Computed values

Formula & System & Functional & Remark & (0/-1) charge transition level above the VBM of monolayer WS$_2$ [eV] \\
\hline
S vacancy with added Cl near the interface of amorphous HfO$_2$ on monolayer WS$_2$ & distance to interface 1 = 1.5 Å, in 1L-WS$_2$ & HISS & one site in one model; a metastable level in HSE06; includes a wider rearrangement of the stack; its depth differs with its charge; the same calculation in HSE06 missed its lab check & 1.48 \\